Calculated properties

| Compound | Symmetry | System | Theory | Remark | Result |
|---|---|---|---|---|---|
| MoVS4 | P-6m2, no. 187 | - | PBE+D3(BJ) | - | density of states within about 0.4 eV of the Fermi level 0.295 states/eV per atom; spin polarisation near the Fermi level -19.08 %; largest spin moment on one atom 0.604 μB |
| ordered AlP0.5As0.5 | R3m, no. 160 | (11-20) slab, 11.8 Å slab | GGA-PBEsol | - | surface energy 0.9 J/m² |
| beta-Ge3N4 | P63/m, no. 176 | B-on-Ge substitution, site fraction 1/12 | GGA-PBE | doubtful: the moment doesn't fit the electron count, so bands are partly filled on this k-mesh | net spin moment of the cell 0.853 μB; largest spin moment on one atom 0.180 μB |
| In3Al2As4Sb | R3m, no. 160 | - | PET-OMat-S (machine-learned potential) | - | volume 28 Å³ per atom |
| SnGe3Si2N8 | Pm, no. 6 | neutral N vacancy (site 2 of 8), supercell size: 28 atoms | GGA-PBEsol | - | calculated widest gap near the Fermi level 0.697 eV; calculated gap between filled and empty levels 0.000 eV |
| InGaAsP | Pmc21, no. 26 | (010) slab, 7.2 Å slab | GGA-PBE | - | calculated smallest direct gap 1.178 eV |
| ordered WSe0.5Te1.5 | P3m1, no. 156 | - | PBE0@PBE | - | calculated widest gap near the Fermi level 1.859 eV; calculated gap between filled and empty levels 1.859 eV |
| tetragonal Zn2TiO4 | - | neutral Zn-on-Ti antisite, supercell size: 28 atoms | GGA-PBE | doubtful: the moment doesn't fit the electron count, so bands are partly filled on this k-mesh | net spin moment of the cell 1.333 μB; largest spin moment on one atom 0.128 μB |